Computed values

transition-state theory on optB88-vdW//r2SCAN+rVV10 gives MoO2Cl2 adsorbed on a full inhibitor layer of butanethiol (bound by BuSH + OH* → C4H9S* + H2O; 3.3 per nm²), less one molecule per cell, on amorphous HfO2 with 6.7 OH per nm² (1.19 nm² cell) (remark: not checked against measurements; one patch of a glass that a learned potential made; with estimated vibrations) an Arrhenius E_des for intact molecular desorption at 400 °C of 1.19 eV, a decadic logarithm of the molecular desorption rate constant in s⁻¹ at 250 °C of 6.7, a decadic logarithm of the molecular desorption rate constant in s⁻¹ at 400 °C of 9.3 and a decadic logarithm of the molecular desorption rate constant in s⁻¹ at 550 °C of 10.9.
harmonic transition-state theory on RPBE//rev-vdW-DF2 predicts that the reaction Rh(acac)(CO)2* → Rh(CO)2* + acac* on Al/Rh-terminated RhAl(110) (acac: acetylacetonate) (remark: the barrier may be too low, as DFT didn't follow the whole path) has a base-10 logarithm of the forward reaction rate constant in s⁻¹ at 200 °C of 12.3, a base-10 logarithm of the forward reaction rate constant in s⁻¹ at 300 °C of 12.7, a base-10 logarithm of the forward reaction rate constant in s⁻¹ at 400 °C of 12.9, a log10 kb (s⁻¹ per site, unit coverages) at 300 °C of 5.1 and a reactive sticking coefficient at 300 °C (log10) of -4.3.
PBEsol (partly with r2SCAN force constants) + T-matrix predicts that Pt on Al's site in wurtzite AlN in P63mc (neutral, 3 unpaired electrons) (remark: not checked against measurements; leaves out scattering by the defect's spin or reorientation) has a resonant frequency of phonon–defect scattering of 2.0 THz.
DD-r2SCAN gives a molybdenum-for-indium substitution (Mo_In) in bixbyite indium(III) oxide in Ia-3 (most stable geometry for each charge state) (remark: the supercell may bias an open shell's anisotropy; not checked against measurements) a lowest (most negative or least positive) strain derivative of the formation energy among defect orientations, (001) biaxial tension, charge state +1, Fermi level at the valence band maximum of 41 meV/%, a biaxial strain coefficient of the defect formation energy ((001) plane, tensile positive), highest value over all orientations, charge state +1, Fermi energy at the valence-band edge of 46 meV/%, a dE_f/dε for uniaxial stress ∥ [110] (ε > 0 in tension, q = +1, EF = E_VBM, min. over orientations) of 4 meV/% and a max. dE_f/dε over orientations (uniaxial stress ∥ [110], tensile ε > 0, q = +1, EF = E_VBM) of 24 meV/%.
ωB97M-V//ωB97X-D3(BJ) predicts that the gas-phase dissociative electron attachment e⁻ + SiMe2(iBu) → SiMe2 + iBu⁻ (remark: not checked against measurements) has a thermodynamic energy threshold E_thr at 0 K of 2.39 eV.
CCSD(T)//ωB97X-D3(BJ) predicts that electron-impact ion-pair formation from gas-phase SiH2(NiPr2) giving SiH(NiPr2)⁺ and H⁻ (remark: not checked against measurements) has a thermodynamic energy threshold E_thr at 0 K of 9.12 eV.
r2SCAN+rVV10 gives the band of the Ge-H stretch of GeH bonded to two Ge and Si (one mode per cell) at the reacting site before the step Si-H* + Hf(NMe2)4 → Si-Hf(NMe2)3* + HNMe2 on Si0.5Ge0.5(100)-(2×1), with one H on each dimer atom (1.2 nm² cell) (remark: not checked against measurements; this method's intensities are noisy on Si and Ge, and weak ones by twofold or more; one random arrangement of the alloy) an infrared intensity per cell for polarization perpendicular to the surface of 17 km/mol.
r2SCAN+rVV10//rev-vdW-DF2 predicts that the elementary step SiI3OH* + * → SiI2OH* + I* on tetragonal MoSi2(112) with Si termination (remark: not checked against measurements) has a surface reaction energy ΔE, each adsorbate in its own cell of -1.64 eV.